{"compound": "amorphous Co73P19Ta8", "method": "r²SCAN", "remark": "a learned potential made the glass", "mass density [g/cm3]": 9.256, "mean coordination": 12.0, "average bond length d_avg [Å]": 2.513, "ΔE_f [eV atom⁻¹]": -0.147}
{"compound": "amorphous As40S60", "method": "a learned potential", "mass density [g/cm3]": 2.964, "number density of atoms [atoms/nm³]": 36.27, "mean coordination number ⟨r⟩": 2.402}